Calculated properties

Ga2Se5 [C2/m, monoclinic] was studied in r2SCAN+D4, where its atomic volume equals 25.0 A^3/atom. As2Cd2PSbSn2 [C2, monoclinic] was studied in TASK, where its hole effective mass (harmonic mean over directions) equals 0.085 m0. BrCN [Pmmn, orthorhombic] was studied in DD-RSH-CAM, where its calculated lowest direct bandgap equals 8.886 eV. Ga2In2S3Se [R3m, rhombohedral] was studied in r2SCAN+D3(BJ), where its atomic volume equals 24.7 A^3/atom.